{"formula": "Sr2HfNbO6", "sg": "P4/mmm, No. 123", "case": "uniaxially strained by +2.25% along [001], zero transverse strain", "xc": "GGA-PBE", "density of states within about 0.2 eV of the Fermi level [states/eV per atom]": 0.285, "energy relative to the unstrained cell [meV/atom]": 6.508, "uniaxial stress, positive in tension [GPa]": 6.792}
{"formula": "Fe3GaBi", "sg": "R-3m, No. 166", "case": "+0.8% (0001) biaxial strain", "xc": "GGA-PBE", "density of states within about 0.2 eV of the Fermi level [states/eV per atom]": 0.610, "spin polarisation near the Fermi level [%]": -2.60, "largest spin moment on one atom [μB]": 2.241, "energy relative to the unstrained cell [meV/atom]": 1.005, "mean in-plane stress, positive in tension [GPa]": 1.435}
{"formula": "La2RuAlO6", "sg": "I4/m, No. 87", "case": "-1% (001) biaxial strain", "xc": "GGA-PBE", "density of states within about 0.2 eV of the Fermi level [states/eV per atom]": 0.426, "spin polarisation near the Fermi level [%]": -89.33, "largest spin moment on one atom [μB]": 0.678}
{"formula": "TiTa2Nb2Ru5", "sg": "P4/mmm, No. 123", "case": "(001) biaxial strain, ε∥ = +3%, ε⊥ = 0", "xc": "GGA-PBE", "density of states within about 0.2 eV of the Fermi level [states/eV per atom]": 1.040, "energy relative to the unstrained cell [meV/atom]": 40.66, "mean in-plane stress, positive in tension [GPa]": 13.31}
{"formula": "SnHg4SeTe4", "sg": "R3m, No. 160", "xc": "rev-vdW-DF2", "density of states within about 0.2 eV of the Fermi level [states/eV per atom]": 0.389}
{"formula": "Pd2NiSi6", "sg": "I4/mmm, No. 139", "case": "in the Co2NiSi6 lattice", "xc": "GGA-PBEsol", "density of states within about 0.2 eV of the Fermi level [states/eV per atom]": 0.271}
{"formula": "LiRhIn2", "sg": "Fm-3m", "xc": "GGA-PBEsol", "density of states within about 0.2 eV of the Fermi level [states/eV per atom]": 0.368, "mean Fermi velocity [10⁵ m/s]": 9.039, "Drude plasma energy (mean over directions) [eV]": 7.003, "resistivity times mean free path, ρλ (mean over directions) [10⁻¹⁶ Ω m²]": 9.356}
{"formula": "PtZn2", "sg": "Fm-3m", "xc": "rSCAN", "density of states within about 0.2 eV of the Fermi level [states/eV per atom]": 0.272, "mean Fermi velocity [10⁵ m/s]": 11.03}